Computed values

We ran HISS on Hg2Be3S2Te3 [Imm2] and found that its computed band-gap energy is 1.18 eV.